compound	symmetry	system	functional	result
NaLi3Cl2I2	C2	-	DFT (PBEsol)	lowest optical phonon at the zone centre (negative if imaginary) 47.02 cm⁻¹; mean electronic relative permittivity 2.897; long-wavelength refractive index (mean over directions) 1.702
Pd2GeO6	C2/m	-	rVV10	hole mass (harmonic mean over directions) 2.323 m_e; shear modulus (Hill average) 45.49 GPa; Young's modulus (Hill average) 114.4 GPa; Poisson's ratio (Hill average) 0.258
LiMg2GaS4	I-42m	-	SevenNet-0 (machine-learned potential)	bulk modulus 46 GPa
Sr2SbBr	R-3m	-	PET-OMAD-S (machine-learned potential)	elastic constant C44 17.57 GPa; Poisson's ratio (Hill average) 0.239; longitudinal speed of sound in a polycrystal 3.197 km/s; transverse speed of sound in a polycrystal 1.873 km/s; elastic Debye temperature 188.4 K
Na2PbZnF6	Fm-3m	-	DFT (PBEsol)	hole mass (harmonic mean over directions) 0.838 m_e
delafossite ScCuO2	R-3m	-3.6% uniaxial strain along [0001], other dimensions held	vdW-DF-cx	energy relative to the unstrained cell 20.84 meV/atom; uniaxial stress, positive in tension -15.10 GPa
Ti5MoAl2C4	P3m1	-	HSE06 hybrid DFT	volume 12.3 Å³/atom
ordered Ta0.6Nb0.4	I4/mmm	-	r2SCAN meta-GGA	resistivity from phonons at 300 K (in the basal plane) 17.25 μΩ cm; resistivity from phonons at 300 K (along c) 19.95 μΩ cm; electron-phonon coupling constant λ 1.166; electrons' mean free path at 300 K 2.724 nm